Computed values

Q: What does HSE06 give for Ta at the vanadium position (Ta_V) in FeVTi2 (P4/mmm) (1 in 8)?
A: The substitution energy is -0.1 eV.

Task: estimate the HSE06 result for Na substituting for Ta (next to 4 N and 2 O) in TaNO (C2/m) (1 in 16).
Answer: substitution energy 7.2 eV

Q: What does r2SCAN+SOC give for Cd at the Ga position (Cd_Ga) in GaZnHf4 (P4/mcc) (1 in 4) (remark: doubtful: it includes the strain energy of another functional's geometry)?
A: The substitution energy is 2.0 eV.

Q: What does r2SCAN+D3(BJ) give for Sn at the Bi position (Sn_Bi) in BiPt2Se3 (R-3m) (1 in 4)?
A: The substitution energy is -0.2 eV.

Q: What does PBEsol give for Zr at the Sc position (Zr_Sc) in Al8NiSc2 (P4/mmm) (1 in 8)?
A: The substitution energy is -0.1 eV.

Task: estimate the r²SCAN result for Co at the Cu position (Co_Cu) in CuPtTe4 (P2/m) (1 in 8).
Answer: substitution energy -0.4 eV

Task: estimate the HSE06 result for Sn at the In position (Sn_In) in GaInS3 (P6_1) (1 in 6) (remark: doubtful: it includes the strain energy of another functional's geometry).
Answer: substitution energy 1.5 eV

Q: What does optB86b-vdW give for Se at the As position (Se_As) (4-fold site) in Zn2Cd2KAs3 (R-3m) (1 in 12) (remark: doubtful: it includes the strain energy of another functional's geometry)?
A: The substitution energy is -0.4 eV.

Q: What does PBEsol give for Pt at the Pd position (Pt_Pd) in L12 SnPd3 (Pm-3m) (1 in 24)?
A: The substitution energy is 0.1 eV.

Q: What does LDA give for vanadium at the Mo position (next to 3 S and 3 Se) in Mo2WS3Se3 (P3m1) (1 in 8) (remark: doubtful: it includes the strain energy of another functional's geometry)?
A: The substitution energy is 0.0 eV.

Q: What does r2SCAN+rVV10 give for Cu at the Co position (Cu_Co) (next to 8 Co and 4 Nb) in NiCo5NbTa (P4/mmm) (1 in 20) (remark: doubtful: it includes the strain energy of another functional's geometry)?
A: The substitution energy is -0.8 eV.

Task: estimate the HSE06+D3(BJ) result for Cl at the Te position (Cl_Te) (site 2 of 2) in Pt2S2SeTe (P3m1) (1 in 6).
Answer: substitution energy 0.5 eV